Simulation summary

Within r²SCAN with HSE06 band edges, a Mn-on-Ge substitution (MnGe) in GeSi$_{3}$ [#115] (ordered alloy) (remark: such peaks were too low in GaN; this method missed its lab check on levels) is found to have an emission peak if radiative (hole capture at charge -1) of 0.59 eV. Within r²SCAN with HSE06 band edges, an As-on-O substitution (AsO) in rutile titania [#136] (remark: a charge may not be stable; such peaks were too low in GaN; this method missed its lab check on levels) is found to have an emission peak if radiative (hole capture at charge -1) of 1.58 eV. Within r²SCAN with HSE06 band edges, a Ga-on-Al substitution (GaAl) in Al$_{7}$BN$_{8}$ [#8] (ordered compound, not a random alloy, Wyckoff site 4b, 4 × N at d$_{avg}$ = 1.90 Å) (remark: a charge may not be stable; such peaks were too low in GaN) is found to have an emission peak if radiative (electron capture at charge +1) of 3.30 eV. Within r²SCAN with HSE06 band edges, a S-on-O substitution (SO) in α-gallia [#167] (remark: such peaks were too low in GaN) is found to have an emission peak if radiative (electron capture at charge +1) of 2.23 eV. A W-on-Mg substitution (WMg) in tetragonal magnesium difluoride was studied in r²SCAN with HSE06 band edges (remark: an unsure finite-size correction; such peaks were too low in GaN), where its emission peak if radiative (electron capture at charge +2) equals 4.41 eV. Interstitial Ag (Ag$_{i}$) in hexagonal boron nitride was studied in r²SCAN+rVV10 with HSE06 band edges (remark: a lower state may be missing; such peaks were too low in GaN), where its emission peak if radiative (hole capture at charge 0) equals 3.30 eV. Within r²SCAN+rVV10 with HSE06 band edges, a Ti-on-Ge substitution (TiGe) in rhombohedral germanium monotelluride (remark: such peaks were too low in GaN; this method missed its lab check on levels) is found to have an emission peak if radiative (electron capture at charge +1) of 0.29 eV. Within r²SCAN with HSE06 band edges, interstitial Ni in CaF2 [Fm-3m] (remark: a lower state may be missing; an unsure finite-size correction; such peaks were too low in GaN) is found to have an emission peak if radiative (electron capture at charge +2) of 2.83 eV. A Ge-on-Se substitution (GeSe) in monoclinic arsenic(III) selenide [#14] (4e site, 2-fold As coordination, ⟨d⟩ = 2.43 Å) was studied in r²SCAN+rVV10 with HSE06 band edges (remark: such peaks were too low in GaN), where its emission peak if radiative (hole capture at charge -1) equals 0.54 eV. A Ca-on-C substitution (CaC) in 3C-carborundum was studied in r²SCAN with HSE06 band edges (remark: an unsure finite-size correction; such peaks were too low in GaN), where its emission peak if radiative (electron capture at charge +3) equals 1.06 eV. Within r²SCAN with HSE06 band edges, interstitial W (W$_{i}$) in disilicon dinitride oxide [#36] (remark: a lower state may be missing; a charge may not be stable; such peaks were too low in GaN) is found to have an emission peak if radiative (electron capture at charge +1) of 2.08 eV. Within r²SCAN with HSE06 band edges, interstitial Zn (Zn$_{i}$) in zinc-blende aluminium arsenide [#216] (remark: a lower state may be missing; such peaks were too low in GaN) is found to have an emission peak if radiative (hole capture at charge 0) of 1.08 eV. Within r²SCAN with HSE06 band edges + a polaron self-interaction correction, a Ba-on-Hf substitution (BaHf) in monoclinic hafnium dioxide [#14] (remark: such peaks were too low in GaN) is found to have an emission peak if radiative (electron capture at charge -1) of 2.61 eV. Within r²SCAN with HSE06 band edges, Bi on Al's site in α-Al2O3 [R-3c] (remark: such peaks were too low in GaN) is found to have an emission peak if radiative (electron capture at charge +1) of 4.09 eV. C on O's site in ZrO2 [Pca21] (on the 4a site with 3 Zr + 1 O neighbours at a mean 2.23 Å) was studied in r²SCAN with HSE06 band edges (remark: a charge may not be stable; such peaks were too low in GaN), where its emission peak if radiative (hole capture at charge +2) equals 1.57 eV. A Cu-on-Sr substitution (CuSr) in cubic strontium titanium oxide was studied in r²SCAN with HSE06 band edges (remark: such peaks were too low in GaN; this method missed its lab check on levels), where its emission peak if radiative (electron capture at charge +1) equals 0.93 eV.